Computed values

With r2SCAN on HSE06 geometries, we obtain for a substitutional rhodium impurity at the gallium site (Rh_Ga) in alpha-GaN (charge -1, spin 3/2, about C3v symmetry, nucleus: Ga with 4 N at 1.95 to 1.97 Å, 5.16 Å from the atom with the most spin) (remark: the isotropic part lacks core polarization; in a test radical the isotropic part was over 25% off the all-electron value) a gallium-69 contact hyperfine constant of -1.83 MHz and a dipolar hyperfine coupling T(⁶⁹Ga) (A∥ = A_iso + 2T) of 0.20 MHz.